r2SCAN predicts that O-vacancy defect in low-density a-InGaZnO$_4$ (5.53 g cm⁻³) (168-atom sample no. 4) (remark: a learned potential made the glass; not checked against measurements; the RPA puts such levels lower in energy; corrected for the glass's own relaxation) has a (+2/0) charge transition level below the conduction band minimum, between the most stable site of each charge state of -0.05 eV.